Relaxed structures from a DFT study of Ti on Hf's site next to interstitial H in HfZrO4 (Pc); polar orthorhombic phase, Hf and Zr in alternate (001) planes

They can include metastable forms, forms that only their symmetry keeps from distorting, and reference structures, such as a clean host or a free molecule. Many lattices were held, and may come from another functional. Learned potentials proposed many of the starting structures, and made any amorphous part.

A supercell with the defect (1 H, 23 Hf, 96 O, 1 Ti and 24 Zr atoms, charge -2, net moment 1 μB), relaxed in HSE06:
145
Lattice="-5.2731 -10.1022 5.0861 -5.25 5.0511 -10.1482 5.2808 -5.0511 -10.1641" pbc="T T T"
Zr -0.134 -1.155 -17.804
O -1.398 -4.873 -16.478
O -1.393 0.168 -16.492
O -0.691 -2.197 -15.938
Ti -5.03 -8.891 -15.156
Hf -2.439 -6.234 -15.229
Hf 0.238 -3.854 -15.185
Hf -2.423 -1.192 -15.224
O -3.771 -5.175 -13.961
O -1.143 -4.862 -13.952
O -3.8 -0.181 -13.959
O -1.17 0.185 -13.972
O -4.546 -7.986 -13.384
O -1.914 -7.215 -13.428
O -4.539 -2.852 -13.418
O 0.755 -2.844 -13.392
O -1.903 -2.175 -13.429
Zr -5.42 -6.218 -12.772
Zr -2.789 -8.909 -12.713
Zr -0.103 -6.203 -12.678
Zr -2.759 -3.85 -12.668
Zr -0.122 -1.169 -12.691
Zr -2.776 1.187 -12.69
Zr 2.61 -3.753 -12.546
O 3.78 -5.052 -11.464
O -4.039 -10.275 -11.424
O -1.386 -9.904 -11.432
O -4.026 -5.237 -11.425
O 1.201 -5.192 -11.379
O -1.406 -4.865 -11.399
O -4.026 -0.184 -11.399
O -1.403 0.185 -11.412
O -3.322 -7.918 -10.863
O -5.961 -7.253 -10.865
O -0.7 -7.236 -10.868
O -3.343 -2.854 -10.864
O -5.963 -2.2 -10.854
O -0.725 -2.193 -10.88
O -3.343 2.205 -10.88
O 1.883 -2.825 -10.782
Hf -2.443 -11.258 -10.203
Hf -5.068 -8.912 -10.154
Hf 0.194 -8.926 -10.159
Hf -2.445 -6.235 -10.152
Hf -5.078 -3.899 -10.154
Hf 2.809 -6.24 -10.136
Hf 0.168 -3.864 -10.127
Hf -2.441 -1.171 -10.149
Hf -5.071 1.167 -10.133
O -3.804 -10.273 -8.909
O -1.179 -9.922 -8.894
O 1.42 -5.252 -8.872
O -3.816 -5.232 -8.889
O -6.437 -4.881 -8.876
O -1.202 -4.881 -8.874
O 4.044 -4.845 -8.905
O -3.812 -0.187 -8.868
O -6.441 0.174 -8.87
O -1.188 0.183 -8.895
O -1.917 -12.284 -8.509
O 0.716 -7.921 -8.356
O -1.916 -2.185 -8.362
O -4.538 -7.924 -8.344
O -7.174 -7.235 -8.339
O -1.92 -7.239 -8.342
O 3.349 -7.236 -8.333
O -4.552 -2.874 -8.337
O 0.684 -2.906 -8.299
O -7.175 -2.178 -8.333
O -4.555 2.178 -8.348
Zr -0.164 -11.343 -7.642
Zr -2.773 -8.941 -7.601
Zr 2.485 -8.929 -7.604
Zr -5.412 -6.244 -7.597
Zr -0.155 -6.247 -7.6
Zr -8.073 -3.86 -7.577
Zr -2.782 -3.861 -7.602
Zr 2.475 -3.9 -7.606
Zr -5.409 -1.187 -7.588
Zr -0.141 -1.185 -7.62
Zr -2.783 1.197 -7.605
O -4.044 -10.253 -6.37
O 1.216 -10.304 -6.356
O -1.368 -9.981 -6.318
O -9.318 -5.195 -6.315
O -4.039 -5.224 -6.331
O 1.224 -5.238 -6.326
O -6.675 -4.863 -6.329
O -1.41 -4.877 -6.323
O -4.045 -0.171 -6.303
O -1.411 0.18 -6.335
O -0.947 -12.66 -6.214
O -3.337 -7.903 -5.798
O 1.906 -7.914 -5.8
O -0.719 -7.274 -5.787
O -5.98 -7.247 -5.793
O 1.927 -2.867 -5.772
O -8.659 -2.804 -5.817
O -3.349 -2.833 -5.797
O -5.992 -2.201 -5.789
O -0.712 -2.193 -5.8
O -3.354 2.216 -5.83
Hf 0.182 -8.969 -5.065
Hf -5.069 -8.945 -5.083
Hf -7.737 -6.207 -5.073
Hf -2.44 -6.233 -5.056
Hf -5.074 -3.864 -5.068
Hf 0.19 -3.856 -5.064
Hf -2.279 -11.334 -4.988
Hf -2.442 -1.152 -5.032
H -0.352 -11.453 -4.563
O -3.84 -10.313 -3.837
O -9.096 -5.26 -3.795
O -3.829 -5.209 -3.82
O -6.464 -4.862 -3.82
O -1.181 -4.864 -3.811
O -3.77 -0.139 -3.764
O -1.136 0.177 -3.804
O -1.293 -9.702 -3.736
O -4.561 -7.917 -3.297
O -7.2 -7.223 -3.278
O -4.556 -2.85 -3.278
O 0.707 -2.877 -3.259
O -1.912 -2.206 -3.29
O -1.986 -12.245 -3.161
O -1.962 -7.156 -3.224
Zr -2.812 -8.908 -2.537
Zr -5.422 -6.232 -2.547
Zr -0.158 -6.241 -2.529
Zr -2.776 -3.866 -2.531
Zr -0.149 -1.172 -2.491
O -4.045 -10.283 -1.263
O -4.052 -5.232 -1.264
O -1.409 -9.92 -1.243
O -1.419 -4.876 -1.246
O -5.986 -7.257 -0.777
O -3.352 -7.899 -0.727
O -3.369 -2.85 -0.738
O -0.728 -2.244 -0.696
Hf -2.43 -11.281 0.001
Hf -5.085 -8.929 -0.004
Hf -2.453 -6.241 0.013
O -3.816 -5.212 1.249
O -3.811 -10.284 1.269
O -4.521 -7.892 1.715
